Formula & Space group & Method & Remark & Net moment [μB/atom] \\
\hline
Rb2(IO3)(NO3) & Pc & r2SCAN+rVV10 & - & 0.00 \\
YPtH3 & Pm-3m & DFT-PBEsol & - & 0.00 \\
BaMg2P2 & #164 & r2SCAN+rVV10 & - & 0.00 \\
KLiAl2Sb2 & #156 & DFT-r2SCAN & - & 0.00 \\
Rb3TmU3O12 & #166 & DFT-r2SCAN & 4f moments left out & 0.00 \\
BaRe2O8 (barium perrhenate) & #119 & DFT-r2SCAN & - & 0.00 \\
RhBO3 & #182 & DFT-r2SCAN & - & 0.00 \\
Tl3In2Cl7 & #2 & optB86b-vdW & - & 0.00 \\